Computed values

With transition-state theory on ωB97M-V//r²SCAN+rVV10, we obtain for benzaldehyde adsorbed on amorphous SiO2 with a methylated surface, used as a model of SiOCH, having 2.8 Si-CH3 and 1.4 OH per square nanometer (1.45 nm² surface unit cell, gas-phase pressure of 10 Pa) (remark: not checked against measurements; a lower, reacted state exists; one patch of a glass that a learned potential made; the slab may have a lower form) a log10 of the equilibrium fractional coverage by the intact molecule, ignoring reactions (250 °C) of -5.8.